We ran B2GP-PLYP-D3(BJ)//ωB97X-D3(BJ) on gaseous TeMeBr (name: bromo(methyl)tellurium) (remark: not checked against measurements) and found that its ionisation energy (vertical) is 8.19 eV, its adiabatic ionization energy (AIE) is 8.16 eV, its electron affinity at the fixed neutral geometry is 0.51 eV, its adiabatic electron affinity is 1.60 eV and its VDE (anion) is 2.44 eV.
When gaseous Ga(SiCl3)Cl2 (name: dichloro(trichlorosilyl)gallium) is calculated with r2SCAN-D4//ωB97X-D3(BJ) (remark: not checked against measurements), the ionisation energy (vertical) is 10.06 eV, the adiabatic ionization energy (AIE) is 9.50 eV, the electron affinity at the fixed neutral geometry is 1.07 eV, the adiabatic electron affinity is 2.17 eV and the VDE (anion) is 3.23 eV.